Simulation summary

Within LDA, tetragonal RuRh (P4/mmm, tetragonal) (remark: doubtful) is found to have an alloy formation energy referenced to the Fm3̄m phases of rhodium and ruthenium of 3.466 meV atom⁻¹.